α-cristobalite SiO2(101) with 4.9 single silanols per nm², band of the Si-O stretch of O bonded to Ge and Si (mixed with the bend of OH bonded to Ge; Ge-O stretch of O bonded to Ge and Si; 2 modes per cell) at the reacting site before the step Ge-O-H* + HfCl4 → Ge-O-HfCl3* + HCl (earlier: GeCl4 binds at O-H and loses Cl as HCl, then H2O replaces the grafted group's Cl with OH, releasing HCl (three times)), 1.6 nm² cell by r2SCAN+rVV10 => mean length of the bonds involved in the stretch 1.601 angstrom, k∥ (Cartesian, interatomic, along the bond) 28.4 eV/Å², assigned motion's contribution to the vibrational band 33 %